Calculated properties

formula; system; theory; remark; result
pristine Ru(0001); reaction FC6H4NH2 → C6H5FN* + H* (by C-H scission), 1.01 nm² cell; optB88-vdW//r2SCAN+rVV10; not checked against measurements; ΔEr for forming the adsorbed products from the non-interacting reactants -2.28 eV
cyclo[CH(O)CHCHCHCHCH]* → C6H6* + O* on Mo(321); -; rev-vdW-DF2; not checked against measurements; ΔrE for separately adsorbed species -1.57 eV